DFT results

SrCaYBiO6 in P222 by r2SCAN -> energy above hull 33 meV/atom, cohesive energy 5.37 eV/atom, density 5.96 g/cm³, formation energy with spin-orbit coupling -2.586 eV/atom
rubidium thallium copper bromide RbTlCuBr₆ in P1, No. 1 by r²SCAN+U+rVV10 -> energy above hull 47 meV/atom, density 4.67 g/cm³, formation energy with spin-orbit coupling -0.818 eV/atom